First-principles data

Formula  Symmetry  Functional  Remark  Formation energy per atom [eV/atom]
BaPbHf2O6  P4/mmm  LDA  -  -3.34
Ta4Ge3C  P-43m, #215  SCAN  -  0.70
TaMoS4  P-6m2, #187  LDA  doubtful: it includes the strain energy of another functional's geometry  -1.14
PbZnSe2  R-3m, #166  r2SCAN  doubtful: it includes the strain energy of another functional's geometry  -0.57
Mg2ZrTiO6  P4/mmm  PBE  -  -2.50
Al3PAs2  Imm2  PBE  -  -0.53
Cu6AlSn  Pmm2, #25  SCAN  doubtful: it includes the strain energy of another functional's geometry  -0.11
Cr11MnAsP6  Pm, #6  PBE  -  -0.34